[DFT (PBEsol)] Te (space group Pm-3m): N(E) within ~0.2 eV of E_F = 0.541 states/eV per atom, ⟨v_F⟩ = 16.18 10⁵ m/s
[DFT (PBE)] orthorhombic ZrGe (zirconium monogermanide) (space group Cmcm): E_f = -0.6 eV/atom
[DFT (PBEsol)] Y2GaVO7 (space group Cm), -0.75% uniaxial strain along [010]: theoretical electronic band gap = 2.9 eV
[PBE+D3(BJ)] orthorhombic Mo3ReS8 (space group Pmm2), -3% biaxial strain in (010), no Poisson relaxation: mean nearest-neighbour distance = 2.379 Å, shortest S–neighbor distance in the first coordination shell = 2.367 Å, longest S–X distance (X = first-shell neighbor) = 2.415 Å
[rev-vdW-DF2] trigonal Zr2PtS2Se4 (space group P3m1): average volume per atom = 23 Å3/atom
[r2SCAN+D3(BJ)] TlGaSeTe (space group P3m1) (remark: doubtful: the gap is so narrow that the bands may be crossed or inverted): theoretical minimum vertical band gap = 0.359 eV
[DFT-LDA] HfPtSSe3, free-standing 2D crystal (remark: doubtful): ionization energy = 5.6 eV
[PET-OMat-S (machine-learned potential)] orthorhombic Hf2ZrVN4 (space group Cmmm): lowest zone-centre optic mode frequency (negative when imaginary) = -41.83 cm-1